Calculated properties

SbSe₆Zr₂ (C2/m); r²SCAN+rVV10; bare plasma frequency ωpl 1.64 eV; root-mean-square Fermi velocity 3.29 ×10⁵ m/s; ρλ 64.1 ×10⁻¹⁶ Ω m²; plasma frequency along the direction where it is lowest 0.79 eV; largest principal plasma frequency 1.99 eV; ρ0λ along the best axis 45.5 ×10⁻¹⁶ Ω m²
Ba3Au4Ga4 (Immm); r2SCAN; resistivity–mean free path product along the worst axis 39.8 ×10⁻¹⁶ Ω m²